Within DFT-HSE06, rutile TiO2 in P42/mnm is found to have a calculated minimum direct band gap of 3.338 eV. Experimentally, it has a smallest direct gap of 3.2 eV (rutile).
Within DFT-PBEsol, HfNbCN in R3m is found to have an atomic volume of 11.3 Å³/atom.